DFT results

Crystal & System & Functional & Remark & Gallium-71 quadrupolar coupling C_Q [MHz] & Quadrupolar asymmetry parameter η$_{Q}$ \\
\hline
amorphous-phase InGaZnO$_{4}$ & Ga atom (bonded to 4 O; 2.75 Å from the defect) at an O vacancy (charge +2; the missing O was bonded to 2 In, 1 Ga and 1 Zn; nearest metals Zn at 2.5 Å, In at 2.5 Å, Ga at 2.7 Å, In at 2.8 Å and Zn at 3.1 Å) & DFT-r2SCAN & such values missed their lab check; a learned potential made the glass & -15.0 & 0.74 \\